Task: estimate the DFT-HSE06 result for Mg on Zr's site next to N on O's site in monoclinic ZrO2 [P21/c] (charge +2, spin 1/2, on the O site with 3 Zr at a mean 2.09 Å, about C1 symmetry, nucleus: Zr with 6 O at 2.00 to 2.30 Å and 1 N at 2.63 Å, 2.63 Å from the atom with the most spin) (remark: the isotropic part is numerically unsure by about 3 MHz; the isotropic part lacks core polarization).
Answer: principal ⁹¹Zr hyperfine value (smallest in size) 6.36 MHz, principal ⁹¹Zr hyperfine value (middle in size) 14.9 MHz and principal ⁹¹Zr hyperfine value (largest in size) 15.5 MHz